Computed values

Crystal	Case	Theory	Remark	Saddle-point energy relative to the initial site, ZPE not included [eV]
outward diffusion of B at the Sc-terminated ScSi(010) surface	axes c < a < b, 1.7 B atoms/nm², from its most stable site 2.15 to 4.3 Å deep to that up to 2.15 Å deep	r²SCAN+rVV10 on rescaled rev-vdW-DF2 geometries	not checked against measurements; run without spin, though it may be magnetic; the saddle leads to a state with a displaced host atom; not the effective barrier, as the route passes a lower minimum that would trap the atom	1.13